First-principles data

Crystal; Space group; Functional; Remark; Volume per atom [Å^3/atom]
CdSc4C2S; P-6m2; r2SCAN meta-GGA; -; 17.1
Zr4C3N; Cmmm; TM; -; 12.7
Ba2Ag5LaSe5S; Cm; PET-OMat-S (machine-learned potential); -; 26.7
TiTaNi2Al4; Pmm2; EAM (force field); doubtful: it relaxed to a cell whose proportions differ from the given one's by over 8%; 15.6
OsB; I41md; r2SCAN+D3(BJ)-ATM; -; 10.3
Li2CdI4; P-42m; DFT-LDA; -; 32.9
ZrCu2Ni2Ga; Imm2; HSE12; -; 13.3
ordered In0.25Ga0.75P0.25As0.75; P3m1; HSE06 hybrid DFT; -; 23.6